Simulation summary

| Compound | System | Theory | Remark | Segregation energy relative to the equivalent site in bulk RuAl (negative if bound), most stable site [eV] |
|---|---|---|---|---|
| Ru_Al at the Σ7 (321)[-111] STGB in CsCl-type RuAl | solute concentration per unit boundary area: 1.0 nm⁻² | PBEsol | not checked against measurements | -0.67 |